First-principles data

HSE06 hybrid DFT run on Br5IIn2K2 [P1, triclinic] finished: energy of formation = -1.29 eV/atom
SevenNet-l3i5 (machine-learned potential) run on AuLaSn [P63mc, hexagonal] finished: energy of formation = -0.88 eV/atom
r2SCAN meta-GGA run on Na3Mn2AsO6 [C2/m] finished: energy of formation = -1.85 eV/atom
DFT-LDA run on Bi2HgSn [P42/mmc, tetragonal] (remark: doubtful: it includes the strain energy of another functional's geometry) finished: energy of formation = 0.15 eV/atom